Simulation summary

## GdBi18Sb5Se36 [Pm]
r2SCAN+rVV10 results
remark: the magnetic order is undecided
maximum on-site magnetic moment: 6.98 μ_B
magnetisation μ$_{0M}$: 0.05 T
ferromagnetic stabilization energy relative to the lowest competing magnetic order: 0.0 meV per magnetic atom

## LiRh8CuIn10 [P4/m]
r2SCAN+rVV10 results
cell volume per atom: 16.4 A^3/atom

## Sb3 Sn1 Ti4 [P6$_3$/mmc, hexagonal]
r2SCAN results
remark: the magnetic order is undecided
total magnetic moment per atom: 0.00 μ_B/atom

## Br1 Sb1 Se1 [P2$_1$/m, monoclinic]
r2SCAN+D4 results
ΔE$_f$: -0.46 eV atom⁻¹

## Ga1 N1 Th1 [Cmcm, orthorhombic]
r2SCAN+rVV10 results
cell volume per atom: 20.6 A^3/atom

## Hf1 Li2 N2 [P6$_3$/mmc, hexagonal]
r2SCAN results
density: 7.40 g/cc
E$_{coh}$: 4.99 eV atom⁻¹

## O1 Pa3 [Immm, orthorhombic], (011) surface
r2SCAN results
vacuum work function: 3.29 eV

## delafossite LuAgO$_2$
r2SCAN results
ΔE$_f$: -2.47 eV atom⁻¹